At the vdW-DF-cx level, trigonal As2Lu3Se (#164) shows a volume of 22.3 Å³/atom.

According to HSE12s, RuAuCd2In2 (P4/mmm) has a volume of 22.5 Å³/atom.